Simulation summary

ωB97X-D3(BJ) run on gaseous HfMe(OMe)⁻, doublet, anion of: methoxo(methyl)hafnium finished: Hf-C distance (center to ligand) = 2.264 Å, Hf-O distance = 1.964 Å, C-Hf-O angle = 142 degrees
ωB97X-D3(BJ) run on transition state of the gas-phase reaction HfCpCl3 + Si(OCH3)(OSiH3)3 → Hf(CH3O)Cl3 + Si(OSiH3)3(cyclo[CHCHCHCHCH]), singlet path; second reactant: a molecular model of a methoxy group; surface modeled: silica (remark: another of the model's groups binds in the highest saddle, which may lie too low) finished: Hf-C distance (breaking bond) = 2.57 Å, Hf-C Mayer bond order (breaking bond) = 0.97, Si-O distance (breaking bond) = 1.75 Å, Si-O Mayer bond order (breaking bond) = 0.85, Hf-O distance (forming bond) = 2.25 Å, Hf-O Mayer bond order (forming bond) = 0.41
ωB97X-D3(BJ) run on reactant complex of the gas-phase reaction Hf(N(CH3)2)3Cp + SiH3OH → Hf(N(CH3)2)3(OSiH3) + CpH, singlet; second reactant: a molecular model of a lone silanol, in its smallest model; surface modeled: silica finished: Hf-C distance (bond that the reaction breaks) = 2.50 Å, Hf-C Mayer bond order (bond that the reaction breaks) = 1.76, H-O distance (bond that the reaction breaks) = 0.96 Å, H-O Mayer bond order (bond that the reaction breaks) = 0.93, Hf-O distance (bond that the reaction forms) = 2.26 Å, Hf-O Mayer bond order (bond that the reaction forms) = 0.37
ωB97X-D3(BJ) run on transition state of the gas-phase reaction Hf(CH3O)(MeCp)2(CH3) + cyclo[NHSiH2NHSiH2] → Hf(NHSiH2NHSiH2CH3)(CH3O)(MeCp)2, singlet path; second reactant: a molecular model of a silazane ring of two Si; surface modeled: silicon nitride finished: Hf-C distance (breaking bond) = 2.46 Å, Hf-C Mayer bond order (breaking bond) = 0.60, Si-N distance (breaking bond) = 1.82 Å, Si-N Mayer bond order (breaking bond) = 0.80, Hf-N distance (forming bond) = 2.40 Å, Hf-N Mayer bond order (forming bond) = 0.37
ωB97X-D3(BJ) run on gaseous Hf(vinyl)4, name: tetravinylhafnium finished: Hf-C distance (center to ligand) = 2.195 Å, smallest C-Hf-C angle = 107 degrees, largest C-Hf-C angle = 111 degrees
ωB97X-D3(BJ) run on gas-phase reaction HfCpCl3 + B(OH)(OSiH3)2 → Hf(OB(OSiH3)2)Cl3 + CpH, second reactant: a molecular model of boron's hydroxyl; surface modeled: silica finished: Hf-C distance (reacting bond in the first reactant) = 2.47 Å, Hf-C Mayer bond order (reacting bond in the first reactant) = 1.82, Hirshfeld charge on the Hf in the first reactant = 0.56 e, H-O distance (reacting bond in the second reactant) = 0.96 Å, H-O Mayer bond order (reacting bond in the second reactant) = 0.91
ωB97X-D3(BJ) run on gas-phase reaction Hf(CH3)2Cp2 + Si(OH)(NH2)3 → Hf(OSi(NH2)3)(CH3)Cp2 + CH4, second reactant: a molecular model of a silanol on nitride; surface modeled: silicon nitride finished: Hf-C distance (reacting bond in the first reactant) = 2.25 Å, Hf-C Mayer bond order (reacting bond in the first reactant) = 1.07, Hirshfeld charge on the Hf in the first reactant = 0.53 e, H-O distance (reacting bond in the second reactant) = 0.96 Å, H-O Mayer bond order (reacting bond in the second reactant) = 0.94
ωB97X-D3(BJ) run on gas-phase reaction Hf(N(CH3)2)3Cp + HOSiH2OSiH2OH → Hf(OSiH2OSiH2OH)(N(CH3)2)3 + CpH, second reactant: a molecular model of a pair of neighbouring silanols; surface modeled: silica finished: Hf-C distance (reacting bond in the first reactant) = 2.51 Å, Hf-C Mayer bond order (reacting bond in the first reactant) = 1.60, Hirshfeld charge on the Hf in the first reactant = 0.63 e, H-O distance (shorter reacting bond in the second reactant) = 0.96 Å, H-O Mayer bond order (shorter reacting bond in the second reactant) = 0.94, H-O distance (longer reacting bond in the second reactant) = 0.97 Å
ωB97X-D3(BJ) run on gaseous HfMeCl, name: chloro(methyl)hafnium finished: Hf-C distance = 2.160 Å, Hf-Cl distance = 2.331 Å, C-Hf-Cl angle = 133 degrees
ωB97X-D3(BJ) run on the gas-phase reaction Hf(CH3)2Cp2 + cyclo[OSiH2OSiH2] → Hf(OSiH2OSiH2(cyclo[CHCHCHCHCH]))(CH3)2Cp, second reactant: a molecular model of a siloxane ring of two Si; surface modeled: silica finished: Hf-C distance (broken bond, in the product) = 4.14 Å, Hf-C Mayer bond order (broken bond, in the product) = 0.02, Hf-O distance (new bond in the product) = 1.96 Å, Hf-O Mayer bond order (new bond in the product) = 0.94, Si-C distance (new bond in the product) = 1.89 Å, Si-C Mayer bond order (new bond in the product) = 0.91
ωB97X-D3(BJ) run on the transition state of the gas-phase reaction Hf(N(CH3)2)3Cp + SiH3OH → Hf(N(CH3)2)3(OSiH3) + CpH, singlet path; second reactant: a molecular model of a lone silanol, in its smallest model; surface modeled: silica finished: Hf-C distance (breaking bond) = 2.67 Å, Hf-C Mayer bond order (breaking bond) = 0.76, H-O distance (breaking bond) = 1.30 Å, H-O Mayer bond order (breaking bond) = 0.31, Hf-O distance (forming bond) = 2.16 Å, Hf-O Mayer bond order (forming bond) = 0.51
ωB97X-D3(BJ) run on reactant complex of the gas-phase reaction Hf(CH3O)3Cp + HOSiH2OSiH2OH → Hf(OSiH2OSiH2OH)(CH3O)3 + CpH, singlet; path: direct proton transfer from the second OH; second reactant: a molecular model of a pair of neighbouring silanols; surface modeled: silica finished: Hf-C distance (bond that the reaction breaks) = 2.52 Å, Hf-C Mayer bond order (bond that the reaction breaks) = 1.69, H-O distance (shorter bond that the reaction breaks) = 0.96 Å, H-O Mayer bond order (shorter bond that the reaction breaks) = 0.91, H-O distance (longer bond that the reaction breaks) = 0.97 Å, H-O Mayer bond order (longer bond that the reaction breaks) = 0.89